Simulation summary

## Hg<sub>2</sub>MgSTe<sub>2</sub> [#156]
PET-MAD-S 1.6 (machine-learned potential) results
elastic constant C44: 12.70 GPa
Poisson's ratio (Hill average): 0.353
longitudinal speed of sound in a polycrystal: 3.142 km/s
transverse speed of sound in a polycrystal: 1.498 km/s
elastic Debye temperature: 159.4 K

## GaB2NAs2 [P3m1]
DFT-PBEsol results
elastic constant C44: 88.78 GPa
Poisson's ratio (Hill average): 0.192
longitudinal speed of sound in a polycrystal: 7.298 km/s
transverse speed of sound in a polycrystal: 4.507 km/s
elastic Debye temperature: 629.5 K

## Pt<sub>2</sub>ZrY [#123]
PET-OMAD-S (machine-learned potential) results
elastic constant C44: 30.57 GPa
Poisson's ratio (Hill average): 0.375
longitudinal speed of sound in a polycrystal: 3.778 km/s
transverse speed of sound in a polycrystal: 1.690 km/s
elastic Debye temperature: 210.8 K

## Ga4Al3N7 [R3m]
PET-OMAD-S (machine-learned potential) results
elastic constant C44: 136.0 GPa
Poisson's ratio (Hill average): 0.227
longitudinal speed of sound in a polycrystal: 8.728 km/s
transverse speed of sound in a polycrystal: 5.188 km/s
elastic Debye temperature: 824.3 K

## RhCo2 [Fd-3m]
DFT-r2SCAN results
elastic constant C44: 113.2 GPa
largest spin moment on one atom: 2.105 μB
Poisson's ratio (Hill average): 0.312
longitudinal speed of sound in a polycrystal: 5.968 km/s
transverse speed of sound in a polycrystal: 3.122 km/s
elastic Debye temperature: 452.2 K

## CdCu<sub>2</sub>Sc<sub>3</sub> [#123]
PET-OMAD-S (machine-learned potential) results
elastic constant C44: 54.52 GPa
Poisson's ratio (Hill average): 0.293
longitudinal speed of sound in a polycrystal: 4.826 km/s
transverse speed of sound in a polycrystal: 2.613 km/s
elastic Debye temperature: 331.0 K

## W<sub>4</sub>Ta<sub>3</sub> [#139]
PET-OMat-S (machine-learned potential) results
elastic constant C44: 74.15 GPa
Poisson's ratio (Hill average): 0.352
longitudinal speed of sound in a polycrystal: 4.433 km/s
transverse speed of sound in a polycrystal: 2.117 km/s
elastic Debye temperature: 276.0 K

## Co<sub>3</sub>Cr [#139]
SevenNet-0 (machine-learned potential) results
elastic constant C44: 95.56 GPa
Poisson's ratio (Hill average): 0.362
longitudinal speed of sound in a polycrystal: 5.280 km/s
transverse speed of sound in a polycrystal: 2.455 km/s
elastic Debye temperature: 373.3 K

## Sr3Mg2Cu2As4 [P-3m1]
PET-OMat-S+D3(BJ) (machine-learned potential) results
elastic constant C44: 42.12 GPa
Poisson's ratio (Hill average): 0.204
longitudinal speed of sound in a polycrystal: 4.810 km/s
transverse speed of sound in a polycrystal: 2.932 km/s
elastic Debye temperature: 340.0 K

## MgMo<sub>3</sub> [#223]
HISS results
remark: doubtful: the k-mesh, or the interpolation on it, may be too coarse
elastic constant C44: -28.72 GPa

## Sn3S2Se4 [P3m1]
PET-MAD-S 1.6+D3(BJ) (machine-learned potential) results
elastic constant C44: 9.65 GPa
Poisson's ratio (Hill average): 0.275

## MoTi<sub>5</sub> [#164], lattice fixed to that of V<sub>5</sub>Mo
MACE-MPA-0 (machine-learned potential) results
elastic constant C44: 34.84 GPa
Poisson's ratio (Hill average): 0.437
longitudinal speed of sound in a polycrystal: 6.778 km/s
transverse speed of sound in a polycrystal: 2.274 km/s
elastic Debye temperature: 321.7 K

## CuNiCo<sub>5</sub> [#107]
EAM (force field) results
elastic constant C44: 101.1 GPa
Poisson's ratio (Hill average): 0.329
longitudinal speed of sound in a polycrystal: 5.369 km/s
transverse speed of sound in a polycrystal: 2.712 km/s
elastic Debye temperature: 404.5 K

## NiCo<sub>2</sub>Fe [#119]
SevenNet-0 (machine-learned potential) results
elastic constant C44: 67.65 GPa
Poisson's ratio (Hill average): 0.363
longitudinal speed of sound in a polycrystal: 4.942 km/s
transverse speed of sound in a polycrystal: 2.293 km/s
elastic Debye temperature: 344.9 K

## AlFeMn<sub>6</sub>O<sub>2</sub> [#225]
DFT-PBEsol results
elastic constant C44: 37.22 GPa
largest spin moment on one atom: 2.838 μB
Poisson's ratio (Hill average): 0.296
longitudinal speed of sound in a polycrystal: 4.785 km/s
transverse speed of sound in a polycrystal: 2.578 km/s
elastic Debye temperature: 381.5 K

## Ni<sub>7</sub>Fe<sub>2</sub>Mn<sub>5</sub> [#123]
SevenNet-l3i5 (machine-learned potential) results
remark: doubtful: the cell is unstable against strain in DFT
elastic constant C44: 111.8 GPa
Poisson's ratio (Hill average): 0.367